DFT results

GLLB-SC gives triclinic ordered BiSbSe0.25S0.25Te2.5 (P1) a m<sub>e</sub>* of 0.31 m0. DFT (LDA) gives ZnAl<sub>2</sub>P<sub>2</sub>I<sub>2</sub> (No. 42) a m<sub>e</sub>* of 0.32 m0. PBE+D3(BJ) gives HfSn<sub>2</sub>S<sub>4</sub>Se<sub>2</sub> (No. 8) a m<sub>e</sub>* of 0.76 m0. r2SCAN+rVV10 gives a sheet of beta-CdH<sub>2</sub>O<sub>2</sub> (2-layer) a m<sub>e</sub>* of 0.35 m0. DFT (LDA) gives PbGeTi<sub>2</sub>O<sub>6</sub> (No. 107) (remark: doubtful: it relaxed to a cell whose proportions differ from the given one's by over 8%) a m<sub>e</sub>* of 0.97 m0. DFT (PBEsol) gives Sr<sub>2</sub>HfSnO<sub>6</sub> (No. 87) a m<sub>e</sub>* of 0.38 m0. r2SCAN+D3(BJ) gives a sheet of BiSbSeTe<sub>2</sub> (No. 11) (2-layer) a m<sub>e</sub>* of 0.10 m0. PBEsol+D3(BJ) predicts that Na<sub>4</sub>SiGeS<sub>4</sub>O<sub>2</sub> (No. 8) has a m<sub>e</sub>* of 0.42 m0. SCAN predicts that HgIn<sub>2</sub>S<sub>4</sub> thiospinel has a m<sub>e</sub>* of 0.07 m0. DFT (PBEsol) gives Cs<sub>2</sub>Pb<sub>2</sub>BrCl<sub>5</sub> (No. 139) a m<sub>e</sub>* of 0.22 m0. DFT (r2SCAN) predicts that Sc<sub>2</sub>InGaN<sub>4</sub> (No. 25) (remark: doubtful) has a m<sub>e</sub>* of 0.54 m0. DFT (PBEsol) gives Na<sub>5</sub>Cl<sub>3</sub>Br<sub>2</sub> (No. 12) a m<sub>e</sub>* of 0.35 m0. DFT (PBE) gives WTeMo2O12 (I4mm) (remark: doubtful) a m<sub>e</sub>* of 0.56 m0. r2SCAN+rVV10 gives a sheet of 2H-MoTe<sub>2</sub> (No. 194) (1L nanosheet) a m<sub>e</sub>* of 0.52 m0. DFT (LDA) predicts that a sheet of epsilon-InSe (2-layer) has a m<sub>e</sub>* of 0.14 m0. PBEsol+U predicts that CdZnAl<sub>3</sub>GaO<sub>8</sub> (No. 160) has a m<sub>e</sub>* of 0.30 m0. rev-vdW-DF2 predicts that Ge<sub>2</sub>SSe (No. 26) has a m<sub>e</sub>* of 0.24 m0. DFT (PBE) gives Sc8AlInN10 (P4/m) (remark: doubtful) a m<sub>e</sub>* of 0.36 m0. PBEsol+D3(BJ) predicts that SnSi2N4 (P21/m) has a m<sub>e</sub>* of 0.43 m0. DFT (PBEsol) predicts that Cs4SnTe3S (R3m) has a m<sub>e</sub>* of 1.44 m0. DFT (r2SCAN) gives CsNaF<sub>2</sub> (No. 166) a m<sub>e</sub>* of 0.45 m0. DFT (PBE) gives AgCuAl<sub>2</sub>O<sub>4</sub> (No. 187) a m<sub>e</sub>* of 0.65 m0. DFT (PBE) gives Al4SbAs3 (P-43m) a m<sub>e</sub>* of 0.13 m0. DFT (r2SCAN) gives HfTiGe<sub>2</sub>O<sub>8</sub> (No. 71) a m<sub>e</sub>* of 0.56 m0.